DFT results

| formula | system | method | remark | quadrupole coupling C_Q of ¹⁷O [MHz] |
|---|---|---|---|---|
| amorphous InGaZnO4 of low density (4.75 g/cm³) | O atom (bonded to 1 In, 1 Ga and 1 Zn; 3.17 Å from the defect) at an O vacancy (charge +2; the missing O was bonded to 1 In and 2 Ga; nearest metals In at 2.5 Å, Ga at 2.6 Å, Ga at 2.8 Å, Zn at 3.3 Å and Zn at 3.3 Å) | LAK on r2SCAN geometries | such values missed their lab check; a learned potential made the glass | 5.54 |